{"formula": "InGaS2", "sg": "P63mc", "case": "sheet, 3 layers", "xc": "rVV10", "cleaving energy [J/m^2]": 0.32}
{"formula": "trigonal CuI (copper(I) iodide)", "sg": "P3m1, No. 156", "case": "isolated sheet, 1 monolayer", "xc": "PET-MAD-S 1.6+D3(BJ) (machine-learned potential)", "cleaving energy [J/m^2]": 0.31}